DFT results

Calculations on a surface Zn atom (bonded to 3 O, and to N of the adsorbate; 0.1 Å above the adsorbate-free surface's top heavy atom; one of 2 alike) beside the adsorbed product of the step N2H4 → NHNH2* + H* (N2H4 dissociates at a bond to H) on clean (101̄0) surface of wurtzite ZnO (surface concentration Γ = 0.75 nm⁻²) with PBEsol ΔSCF on r2SCAN+rVV10 geometries (remark: its calibration, in a metal, may not carry over; the product may have lower forms) yield a Zn 2p3/2 BE (vs. E_vac of the adsorbate-free surface, one-point calibration to experiment) of 1026.11 eV.